{"compound": "α-molybdenum monoboride", "system": "r2SCAN-relaxed structure", "method": "PBEsol", "product ρλ of resistivity and mean free path (constant mean free path, along a) [×10⁻¹⁶ Ω m²]": 9.24, "product ρλ of resistivity and mean free path (constant mean free path, along c) [×10⁻¹⁶ Ω m²]": 13.7, "product ρλ of resistivity and mean free path (constant mean free path, from the conductivity's mean over directions) [×10⁻¹⁶ Ω m²]": 10.4}
{"compound": "gas-phase dissociation CH3CO → CH2=C=O + H", "system": "parent molecule: acetyl radical", "method": "B2GP-PLYP-D3(BJ)//ωB97X-D3(BJ)", "remark": "not checked against measurements", "bond dissociation energy at 0 K [eV]": 1.75}